Q: What does PET-OMat-S (machine-learned potential) give for PtNiSi₂ (Cc)?
A: The energy relative to the ordered Pmc21 structure is 4.223 meV atom⁻¹.

Q: What does PBEsol give for Hg₂SSe (P3m1)?
A: The energy relative to the ordered Pmc21 structure is 4.101 meV atom⁻¹.